Simulation summary

Crystal	Case	Functional	Remark	Result
β-Si₃N₄(0001) surface terminated with 6.0 NH₂ and 6.0 NH per nm²	band of the symmetric Mo-Cl stretch of Cl bonded to Mo (one mode per cell) at the reacting site before the step N-MoCl4* + NH3 → N-MoCl3(NH2)* + HCl (earlier: MoCl5 binds at N-H and loses Cl as HCl; one surface proton had also moved), 1.5 nm² surface cell	DFT (PBEsol)	not checked against measurements; less sure, as it couples to atoms that were held	integrated IR absorption intensity per cell, polarised along the surface normal 10 km/mol
hydroxylated (101) face of α-cristobalite SiO₂ with 4.9 OH nm⁻² present as single silanols	band of the Si-O stretch of OH bonded to Si (mixed with the motion of the slab's own bonds; bend of OH bonded to Si; 3 modes per cell) at the reacting site after the step Hf-O-H* + HfCl4 → Hf-O-HfCl3* + HCl (earlier: HfCl4 binds at O-H and loses Cl as HCl, then H2O replaces the grafted group's Cl with OH, releasing HCl (three times)), 1.6 nm² surface cell	rev-vdW-DF2	not checked against measurements; the product may have lower forms	integrated IR absorption intensity per cell, polarised along the surface normal 26 km/mol
clean GaN(0001)-2×2 with Ga adatoms	band of the antisymmetric stretch of H bonded to two Ga (mixed with the symmetric stretch of H bonded to two Ga; one mode per cell) at the reacting site after the step H2O(g) → OH* + H* (at an adatom and the nearest rest atom (bare Ga and bare Ga)), 1.0 nm² surface cell	rev-vdW-DF2	not checked against measurements; the product may have lower forms	integrated IR absorption intensity per cell, polarised along the surface normal 11 km/mol
clean (0001) surface of cobalt	band of the rock of CH3 bonded to C (mixed with the C-C stretch of CH3 bonded to C; one mode per cell) at the reacting site after the step EtSH → SEt* + H* (EtSH dissociates at a bond to H), 0.8 nm² surface cell	DFT (PBEsol)	not checked against measurements; the product may have lower forms	integrated IR absorption intensity per cell, polarised along the surface normal 5.4 km/mol
hydroxylated m-HfO₂(-111) with 2.3 terminal and 2.3 bridging OH groups per nm²	band of the torsion of OH bonded to Hf (mixed with the Hf-O stretch of OH bonded to Hf; one mode per cell) at the reacting site before the step OH* + CF3COOH → O2CCF3* + H2O, 1.3 nm² surface cell	r2SCAN+rVV10	not checked against measurements	integrated IR absorption intensity per cell, polarised along the surface normal 61 km/mol
(10-10) face of AlN whose topmost Al atoms each carry one NH₂ and whose topmost N atoms each carry one H	band of the bend of NH bonded to three Al (the higher in wavenumber of 2 such; one mode per cell) at the reacting site before the step N-H* + Hf(NEtMe)4 → N-Hf(NEtMe)3* + HNEtMe, 0.9 nm² surface cell	DFT (PBEsol)	not checked against measurements; rough, from few k-points	infrared band strength per cell, summed over the two in-plane axes 120 km/mol
hydroxyl-covered (0001) face of alpha-Al₂O₃ with 15.3 bridged OH groups/nm²	band of the skeletal bend at Al bonded to six O (mixed with the Al-O stretch of OH bonded to two Al and Mo; Al-O stretch of O bonded to two Al and Mo; one mode per cell) at the reacting site after the step O-H* + O-MoF5* → (O)2MoF4* + HF (earlier: MoF6 binds at O-H and loses F as HF), 1.4 nm² surface cell	DFT (PBEsol)	not checked against measurements; the product may have lower forms; less sure, as it couples to atoms that were held; rough, from few k-points	infrared band strength per cell, summed over the two in-plane axes 8.5 km/mol
Si(001)-(2×1):H surface (termination intact outside the sites involved)	band of the rock of SiH2 bonded to two Si (one mode per cell) at the reacting site before the step Cl* + H* → HCl(g) (with one atom from each of two neighbouring top atoms that aren't dimerised (SiH-Cl and SiH-H); each site atom also has an outer H), 2.4 nm² surface cell	DFT (PBEsol)	not checked against measurements; less sure, as it couples to atoms that were held; rough, from few k-points	infrared band strength per cell, summed over the two in-plane axes 15 km/mol
fluorinated hexagonal La2O3(0001), with 15.0 F per nm²	band of the skeletal bend at La bonded to five F and three O (mixed with the antisymmetric La-F stretch of F bonded to three La; skeletal bend at La bonded to six F and two O; the lower in wavenumber of 2 such; one mode per cell), 1.2 nm² surface cell	DFT (PBEsol)	not checked against measurements; one of several forms of this termination	integrated IR absorption intensity per cell, polarised along the surface normal 5.1 km/mol
fully passivated Ge(100)-2×1 with one OH on each dimer atom along one side of the row and one H on each along the other	band of the rock of CH3 bonded to Si (mixed with the antisymmetric Si-C stretch of CH3 bonded to Si; the 3rd highest in wavenumber of 3 such; 3 modes per cell) at the reacting site after the step O-H* + SiMe3(NMe2) → O-SiMe3* + HNMe2, 1.3 nm² surface cell	rev-vdW-DF2	not checked against measurements; the product may have lower forms	integrated IR absorption intensity per cell, polarised along the surface normal 0.9 km/mol
H-passivated 4H-SiC(0001) with one H per top-layer Si atom	band of the symmetric Mo-O stretch of O bonded to Mo (one mode per cell) at the reacting site after the step Si-H* + MoO2Cl2 → Si-MoO2Cl* + HCl, 1.0 nm² surface cell	r2SCAN+rVV10	not checked against measurements; the product may have lower forms	integrated IR absorption intensity per cell, polarised along the surface normal 6.3 km/mol
clean (111) surface of copper	band of the up-and-down vibration of H bonded to three Cu (one mode per cell) at the reacting site after the step aniline → NHPh* + H* (aniline dissociates at a bond to H), 0.9 nm² surface cell	rev-vdW-DF2	not checked against measurements; the product may have lower forms	integrated IR absorption intensity per cell, polarised along the surface normal 1.2 km/mol
hydroxylated (010) surface of β-Ga₂O₃ with terminal and bridging OH densities of 5.8 and 5.8 nm⁻² respectively	band of the O-H stretch of hydrogen-bonded OH bonded to Ga (2 modes per cell), 1.4 nm² surface cell	rev-vdW-DF2	not checked against measurements	integrated IR absorption intensity per cell, polarised along the surface normal 22 km/mol
hydroxylated monoclinic ZrO₂(-111) slab carrying 2.3 terminal OH groups, 2.3 bridging OH groups and 2.3 H₂O molecules per square nanometer	band of the scissor of OH2 bonded to Zr (3 modes per cell), 1.3 nm² surface cell	DFT (PBEsol)	not checked against measurements	integrated IR absorption intensity per cell, polarised along the surface normal 10 km/mol